Crystal; Space group; System; Theory; Calculated smallest direct gap [eV]
C5H7N3O3; No. 14; at 6 GPa; DFT-LDA; 1.936
SnCl2O3S2; P3121; -; HSE06+D3(BJ); 1.802
YI3 (yttrium iodide); No. 176; lattice parameters set to NpI3 values; r2SCAN meta-GGA; 2.546
Al2Si2O7; No. 227; lattice parameters set to Sc2Si2O7 values; HSEsol; 4.931